r2SCAN+rVV10 with HSE06 band edges predicts that orthorhombic GeS(001) with a cubic ScNiSb(110) overlayer has a valence band discontinuity ΔE_v (positive if higher in ScNiSb) of 0.475 eV and a conduction band discontinuity ΔE_c (positive if higher in ScNiSb) of -0.853 eV. r2SCAN+rVV10 with HSE06 band edges predicts that R-3c IrF3(11-20) on P42/mnm TiO2(100) has a valence band discontinuity ΔE_v (positive if higher in IrF3) of 1.47 eV and a conduction band discontinuity ΔE_c (positive if higher in IrF3) of 1.33 eV.